DFT results

Task: estimate the r2SCAN+rVV10 result for the reaction Ge-S + HF → Ge-F + H-S of one molecule with one Ge-S bond in GeS2 with an amorphous structure (single typical site, bond length 2.23 Å, target Ge coordination: 4 S, leaving S coordination: 2 Ge, bond angle at S: 109°, evaluated for the reaction product) (remark: a learned potential made the glass).
Answer: Bader effective charge of the Ge being attacked 1.69 e, net atomic charge of the leaving S from Bader analysis -0.29 e, Bader charge of the molecule-derived F -0.72 e and AIM charge on the hydrogen atom being transferred 0.01 e

Q: What does r2SCAN+rVV10 give for the reaction Ge-O + H2 → Ge-H + H-O of one molecule with one Ge-O bond in GeO2 with an amorphous structure (at one 1.77 Å bond picked for a low transition state and for a low product, with the attacked Ge bonded to 4 O, and the leaving O to 2 Ge at an angle of 114° to the bond, before the molecule comes) (remark: a learned potential made the glass)?
A: The Bader effective charge of the Ge being attacked is 2.50 e and the net atomic charge of the leaving O from Bader analysis is -1.21 e.